DFT results

Calculations on Al4Se8Sn (space group #160) with PET-MAD-S 1.6 (machine-learned potential) yield a softest optical mode frequency at q = 0 (negative if unstable) of 58.45 1/cm. With PET-OMAD-S (machine-learned potential), we obtain for ordered Si0.5Sn0.5 (space group #186) (+3% biaxial strain in the (0001) plane, other dimensions held) a softest optical mode frequency at q = 0 (negative if unstable) of 49.75 1/cm. With SevenNet-0 (machine-learned potential), we obtain for Co2Cu2Pt (space group #166) a softest optical mode frequency at q = 0 (negative if unstable) of 47.83 1/cm. Calculations on BiHKTl (space group #156) with PET-OMat-S (machine-learned potential) yield a softest optical mode frequency at q = 0 (negative if unstable) of 65.29 1/cm. With SevenNet-l3i5 (machine-learned potential), we obtain for Ge4Ni3Sr2Zn (space group #115) a softest optical mode frequency at q = 0 (negative if unstable) of 43.09 1/cm. Calculations on C24H12B2N4S4 (space group #2) with HSE06+D3(BJ) yield a softest optical mode frequency at q = 0 (negative if unstable) of 36.45 1/cm. Calculations on B3In4P6Sb (space group #160) with PET-OMat-S (machine-learned potential) yield a softest optical mode frequency at q = 0 (negative if unstable) of 32.52 1/cm. With DFT (PBEsol), we obtain for MnPtCoGe (space group F-43m) a softest optical mode frequency at q = 0 (negative if unstable) of 126.9 1/cm.